DFT results

an As vacancy near the interface of Al2O3 on In0.5Ga0.5As(110), 9.1 Å into the In0.5Ga0.5As from interface 2, the lower (110) face of In0.5Ga0.5As against Al2O3, at a site bonded to 2 Ga + 2 In
functional: HSE06 hybrid DFT
remark: one site in one model; one charge is only metastable; this method missed its lab check
transition level above valence band of In0.5Ga0.5As (+3/+1): -0.24 eV
transition level below conduction band of In0.5Ga0.5As (+3/+1): 0.76 eV
transition level above valence band of amorphous Al2O3 (+3/+1): 3.13 eV
transition level below conduction band of amorphous Al2O3 (+3/+1): 2.31 eV
transition level above valence band of In0.5Ga0.5As (+2/+1): -0.54 eV
transition level below conduction band of In0.5Ga0.5As (+2/+1): 1.06 eV